Computed values

r²SCAN gives Cd1 Ce1 N1 P1 (R-3m) a hole mass (in the ab plane) of 0.84 m_e and a hole mass (along c) of 2.9 m_e.